Compound; Space group; Case; Functional; Work function φ [eV]
(103) TaPaC2 surface; Pnma, orthorhombic; -; r2SCAN; 3.7
(112) CoFe6Ge surface; P4/mmm, tetragonal; -; r2SCAN; 4.7
(100) CuIr2B surface; Cmcm, orthorhombic; -; r2SCAN; 5.0
Pd7B4; P21/c; (100) surface; r2SCAN; 4.8
(01-16) AlNi2Si3 surface; P-3m1, trigonal; spin-paired calculation; r2SCAN; 4.6
ScHfPt2; Fm-3m; (110) surface; r2SCAN; 3.8
(21-30) Al2NiLi surface; P6_3/mmc, hexagonal; spin-paired calculation; r2SCAN; 3.7
Ta4Co3Au2; I4/mcm; (001) surface; r2SCAN; 4.2
(100) NaCl-type yttrium monotelluride surface; -; -; r2SCAN; 3.2
La3NiBi; Pnma; (103) surface, no spin; r2SCAN; 2.7
(100) IrReSi2 surface; P2_1, monoclinic; -; r2SCAN; 5.0
(10-10) MAX-phase niobium germanium carbide surface; -; -; r2SCAN+rVV10; 4.1